Compound; System; Theory; Remark; Fermi velocity relative to that of the undoped band, corrected for supercell zone folding; Bloch spectral weight of the unfolded band at the Fermi level E_F [%]; Projection of the band onto Se atoms at the Fermi surface [%]; Contribution of the replaced host atom to the band at the Fermi surface before doping [%]
P-4m2 InAlP₂ doped with 1.4×10^21 cm^-3 Se on P sites (6.25% substitution); ordered alloy, periodic dopants in charge state q = 0, undoped lattice parameters from r2SCAN, w/o SOC; TASK on r2SCAN geometries; not checked against measurements; 0.96; 95; 3.4; 2.4